Simulation summary

BeH₂ (P4₂/mnm, No. 136), temperature: 300, bands: hse06, carriers: electrons, doping: 19; phonons at Γ and the response to a field (r²SCAN); ε_static as supplied to AMSET 36.2; effective polar-optical-phonon (POP) energy 115 meV
Sb2Se2S (Pnma), temperature: 900, bands: hse06, carriers: electrons, doping: 19; phonons at Γ and the response to a field (r²SCAN+rVV10); ε_static as supplied to AMSET 60.8; effective polar-optical-phonon (POP) energy 20 meV
YCuZnAs₂ (P3m1, No. 156), temperature: 900, bands: hse06, carriers: electrons, doping: 19; phonons at Γ and the response to a field (r²SCAN); ε_static as supplied to AMSET 26.9; effective polar-optical-phonon (POP) energy 27 meV
AuScS2 (R-3m), temperature: 600, bands: hse06, carriers: holes, doping: 19; phonons at Γ and the response to a field (r²SCAN); ε_static as supplied to AMSET 12.1; effective polar-optical-phonon (POP) energy 41 meV